DFT results

An O atom (bonded to 1 In, 1 Ga and 1 Zn; 3.11 Å from the defect) at an O vacancy (charge 0; the missing O was bonded to 2 In and 2 Zn; nearest metals Zn at 1.8 Å, In at 1.9 Å, Zn at 2.2 Å, In at 2.5 Å and In at 2.9 Å) in amorphous phase of In-Ga-Zn-O with 2:1:2 cation stoichiometry was studied in HSE06 on r²SCAN geometries (remark: such values missed their lab check; a learned potential made the glass; it may ionize in a larger cell), where its ¹⁷O C_Q equals -4.50 MHz. Within HSE06 on r²SCAN geometries, an O atom (bonded to 1 In and 2 Zn; 3.61 Å from the defect) at interstitial H (charge -1; as a hydroxyl; nearest metals In at 2.5 Å, Zn at 2.5 Å, In at 2.9 Å, Zn at 3.0 Å and In at 3.2 Å) in amorphous phase of In-Ga-Zn-O with 2:2:1 cation stoichiometry (remark: such values missed their lab check; a learned potential made the glass; metals trap two of the electrons, and in HSE06 such forms are almost never as stable as charge +1; includes a lasting rearrangement of the glass) is found to have a ¹⁷O C_Q of 3.78 MHz. Within HSE06 on r²SCAN geometries, an O atom (bonded to 2 In and 1 Ga at 1.87 to 2.08 Å) in amorphous phase of In-Ga-Zn-O with 1:4:1 cation stoichiometry (pristine, quenched model 2) (remark: such values missed their lab check; a learned potential made the glass) is found to have a ¹⁷O C_Q of 4.74 MHz. Within HSE06 on r²SCAN geometries, an O atom (bonded to 2 In, 1 Ga and 1 Zn; 2.72 Å from the defect) at an O vacancy (charge +2; the missing O was bonded to 2 In and 2 Zn; nearest metals In at 2.2 Å, In at 2.4 Å, Zn at 2.7 Å, Zn at 2.9 Å and Zn at 3.1 Å) in amorphous InGaZnO<sub>4</sub> quenched at 270 K/ps (remark: such values missed their lab check; a learned potential made the glass) is found to have a ¹⁷O C_Q of -2.99 MHz. An O atom (bonded to 4 In; 3.14 Å from the defect) at an O vacancy holding two H (charge +2; as one H on metal and a hydroxyl; the missing O was bonded to 2 In, 1 Ga and 1 Zn; nearest metals In at 2.0 Å, In at 2.2 Å, Ga at 2.2 Å, Zn at 2.9 Å and Ga at 3.4 Å) in amorphous phase of In-Ga-Zn-O with 3:1:2 cation stoichiometry was studied in r2SCAN meta-GGA (remark: such values missed their lab check; a learned potential made the glass), where its ¹⁷O C_Q equals -1.67 MHz and its η<sub>Q</sub> equals 0.80. Within LAK on r²SCAN geometries, an O atom (bonded to 1 Ga and 2 Zn; 2.15 Å from the defect) at interstitial H (charge -1; as a hydroxyl; nearest metals Zn at 2.3 Å, Zn at 2.4 Å, In at 2.5 Å, Zn at 2.8 Å and Zn at 3.1 Å) in amorphous In-Ga-Zn oxide (In:Ga:Zn = 1:1:2) (remark: such values missed their lab check; a learned potential made the glass; metals trap two of the electrons, and in HSE06 such forms are almost never as stable as charge +1) is found to have a ¹⁷O C_Q of 3.58 MHz. Within r2SCAN meta-GGA, an O atom (bonded to 3 In; 3.13 Å from the defect) at an O vacancy holding two H (charge 0; as two H on metals; the missing O was bonded to 4 In; nearest metals In at 2.1 Å, In at 2.2 Å, In at 2.7 Å, In at 3.0 Å and In at 3.5 Å) in amorphous In-Zn oxide (In:Zn = 2:1) (remark: such values missed their lab check; a learned potential made the glass; the structure isn't a minimum in HSE06) is found to have a ¹⁷O C_Q of 5.55 MHz and a η<sub>Q</sub> of 0.32. Within r2SCAN meta-GGA, an O atom (bonded to 1 In, 1 Ga and 1 Zn; 3.56 Å from the defect) at interstitial H (charge +1; as a hydroxyl; nearest metals Zn at 2.2 Å, Zn at 2.4 Å, Ga at 2.4 Å, Zn at 2.5 Å and Zn at 2.5 Å) in amorphous phase of In-Ga-Zn-O with 1:3:2 cation stoichiometry (remark: such values missed their lab check; a learned potential made the glass) is found to have a ¹⁷O C_Q of 5.11 MHz and a η<sub>Q</sub> of 0.21. An O atom (bonded to 1 In and 2 Zn; 3.95 Å from the defect) at interstitial H (charge +1; as a hydroxyl; nearest metals Zn at 2.6 Å, In at 2.7 Å, In at 2.7 Å, In at 2.9 Å and Zn at 2.9 Å) in amorphous phase of In-Ga-Zn-O with 5:1:6 cation stoichiometry was studied in r2SCAN meta-GGA (remark: such values missed their lab check; a learned potential made the glass), where its ¹⁷O C_Q equals -2.46 MHz and its η<sub>Q</sub> equals 0.61. An O atom (bonded to 2 Ga and 1 Zn; 2.59 Å from the defect) at an O vacancy (charge +2; the missing O was bonded to 2 Ga and 1 Zn; nearest metals Zn at 2.1 Å, Ga at 2.7 Å, Ga at 2.9 Å, Ga at 3.3 Å and Ga at 3.3 Å) in amorphous phase of In-Ga-Zn-O with 1:2:1 cation stoichiometry was studied in LAK on r²SCAN geometries (remark: such values missed their lab check; a learned potential made the glass; includes a lasting rearrangement of the glass), where its ¹⁷O C_Q equals 4.38 MHz. An O atom (bonded to 4 In; 3.03 Å from the defect) at an O vacancy holding one H (charge -1; as H on metal; the missing O was bonded to 3 In; nearest metals Ga at 1.6 Å, In at 2.1 Å, In at 2.1 Å, In at 2.2 Å and In at 3.9 Å) in amorphous phase of In-Ga-Zn-O with 10:1:1 cation stoichiometry was studied in r2SCAN meta-GGA (remark: such values missed their lab check; a learned potential made the glass; it may ionize in a larger cell; metals trap two of the electrons, and in HSE06 such forms are almost never as stable as charge +1), where its ¹⁷O C_Q equals 2.81 MHz and its η<sub>Q</sub> equals 0.79. An O atom (bonded to 3 In and 1 Ga; 3.22 Å from the defect) at interstitial H (charge -1; as a hydroxyl; nearest metals Ga at 2.4 Å, Ga at 2.5 Å, In at 2.7 Å, In at 2.7 Å and Ga at 2.7 Å) in amorphous indium-gallium oxide (1:1 In:Ga) was studied in LAK on r²SCAN geometries (remark: such values missed their lab check; a learned potential made the glass; metals trap two of the electrons, and in HSE06 such forms are almost never as stable as charge +1; includes a lasting rearrangement of the glass), where its ¹⁷O C_Q equals -2.20 MHz. Within LAK on r²SCAN geometries, an O atom (bonded to 1 In and 3 Zn; 2.86 Å from the defect) at an O vacancy (charge 0; the missing O was bonded to 4 Zn; nearest metals Zn at 1.5 Å, Zn at 1.8 Å, Zn at 2.0 Å, Zn at 2.4 Å and Zn at 3.2 Å) in amorphous indium-zinc oxide (1:5 In:Zn) (remark: such values missed their lab check; a learned potential made the glass) is found to have a ¹⁷O C_Q of -1.45 MHz. Within r²SCAN with semicore states, an O atom (bonded to 1 In and 2 Zn at 1.95 to 2.05 Å) in amorphous indium-zinc oxide (1:2 In:Zn) (pristine, quenched model 2) (remark: such values missed their lab check; a learned potential made the glass) is found to have a ¹⁷O C_Q of 2.39 MHz. Within r2SCAN meta-GGA, an O atom (bonded to 1 In, 1 Ga and 2 Zn; 3.00 Å from the defect) at interstitial H (charge -1; as H on metal; nearest metals Zn at 1.7 Å, Zn at 1.7 Å, Zn at 2.9 Å, Ga at 3.0 Å and Zn at 3.3 Å) in amorphous phase of In-Ga-Zn-O with 1:3:6 cation stoichiometry (remark: such values missed their lab check; a learned potential made the glass; usually not the lowest form at this charge; includes a lasting rearrangement of the glass; the sign means little, as η is near 1) is found to have a ¹⁷O C_Q of -1.52 MHz and a η<sub>Q</sub> of 0.99. Within HSE06 on r²SCAN geometries, an O atom (bonded to 2 In, 1 Ga and 1 Zn; 3.67 Å from the defect) at interstitial H (charge -1; as a hydroxyl; nearest metals In at 2.5 Å, Zn at 2.7 Å, In at 2.7 Å, In at 2.8 Å and Zn at 3.1 Å) in amorphous phase of In-Ga-Zn-O with 3:1:1 cation stoichiometry (remark: such values missed their lab check; a learned potential made the glass; it may ionize in a larger cell; metals trap two of the electrons, and in HSE06 such forms are almost never as stable as charge +1) is found to have a ¹⁷O C_Q of 2.07 MHz. An O atom (bonded to 2 In and 2 Zn; 2.80 Å from the defect) at interstitial H (charge -1; as H on metal; nearest metals Zn at 1.7 Å, Zn at 1.8 Å, In at 2.4 Å, In at 3.2 Å and Ga at 3.2 Å) in amorphous In-Ga-Zn oxide (In:Ga:Zn = 4:2:3) was studied in HSE06 on r²SCAN geometries (remark: such values missed their lab check; a learned potential made the glass; usually not the lowest form at this charge; includes a lasting rearrangement of the glass), where its ¹⁷O C_Q equals 2.89 MHz. Within r2SCAN meta-GGA, an O atom (bonded to 3 In and 1 Zn; 2.62 Å from the defect) at an O vacancy holding two H (charge 0; as two H on metals; the missing O was bonded to 3 In and 1 Zn; nearest metals In at 2.0 Å, In at 2.2 Å, In at 2.3 Å, Zn at 3.1 Å and Ga at 3.6 Å) in amorphous phase of In-Ga-Zn-O with 2:1:1 cation stoichiometry (remark: such values missed their lab check; a learned potential made the glass) is found to have a ¹⁷O C_Q of -2.50 MHz and a η<sub>Q</sub> of 0.44. Within LAK on r²SCAN geometries, an O atom (bonded to 3 Ga; 3.96 Å from the defect) at interstitial H (charge -1; as a hydroxyl; nearest metals Ga at 2.5 Å, Ga at 2.5 Å, Ga at 2.7 Å, Ga at 3.0 Å and Ga at 3.1 Å) in amorphous indium-gallium oxide (1:5 In:Ga) (remark: such values missed their lab check; a learned potential made the glass; metals trap two of the electrons, and in HSE06 such forms are almost never as stable as charge +1; includes a lasting rearrangement of the glass) is found to have a ¹⁷O C_Q of 6.20 MHz. Within r2SCAN meta-GGA, an O atom (bonded to 3 In and 1 Zn; 2.61 Å from the defect) at an O vacancy (charge +2; the missing O was bonded to 2 In and 2 Zn; nearest metals Zn at 2.3 Å, In at 2.5 Å, In at 2.7 Å, Zn at 3.1 Å and Zn at 3.2 Å) in amorphous indium-zinc oxide (1:1 In:Zn) (remark: such values missed their lab check; a learned potential made the glass) is found to have a ¹⁷O C_Q of 2.32 MHz and a η<sub>Q</sub> of 0.21. An O atom (neighbours Ga at 1.86 Å (which has 4 O), Ga at 1.87 Å (4 O), Zn at 1.97 Å (4 O); 2.23 Å from the defect) at an O vacancy (charge +2; the missing O was bonded to 2 Ga and 1 Zn; nearest metals Ga at 2.0 Å, Zn at 2.4 Å, Ga at 2.9 Å, Ga at 3.0 Å and Ga at 3.1 Å) in amorphous gallium-zinc oxide (5:1 Ga:Zn) was studied in LAK on r²SCAN geometries (remark: such values missed their lab check; a learned potential made the glass; includes a lasting rearrangement of the glass), where its ¹⁷O C_Q equals 5.63 MHz and its η<sub>Q</sub> equals 0.17. Within r2SCAN meta-GGA, an O atom (bonded to 2 In and 2 Zn; 2.75 Å from the defect) at an O vacancy (charge +2; the missing O was bonded to 2 In and 1 Zn; nearest metals Zn at 2.1 Å, In at 2.2 Å, In at 2.3 Å, In at 3.3 Å and Zn at 3.5 Å) in amorphous phase of In-Ga-Zn-O with 2:1:3 cation stoichiometry (remark: such values missed their lab check; a learned potential made the glass) is found to have a ¹⁷O C_Q of -1.52 MHz and a η<sub>Q</sub> of 0.21. Within r²SCAN with semicore states, an O atom (bonded to 4 In at 2.11 to 2.30 Å) (the lower in coupling of 2 such) in amorphous In<sub>2</sub>O<sub>3</sub> (a-In<sub>2</sub>O<sub>3</sub>) (pristine, quenched model 3) (remark: such values missed their lab check; a learned potential made the glass) is found to have a ¹⁷O C_Q of 2.18 MHz. An O atom (bonded to 2 In, 1 Ga and 1 Zn; 2.66 Å from the defect) at an O vacancy holding one H (charge +1; as H on metal; the missing O was bonded to 1 Ga and 2 Zn; nearest metals Ga at 1.8 Å, Zn at 2.0 Å, Zn at 2.3 Å, Zn at 2.9 Å and Zn at 3.2 Å) in amorphous phase of In-Ga-Zn-O with 5:1:3 cation stoichiometry was studied in LAK on r²SCAN geometries (remark: such values missed their lab check; a learned potential made the glass; the sign means little, as η is near 1), where its ¹⁷O C_Q equals -1.55 MHz.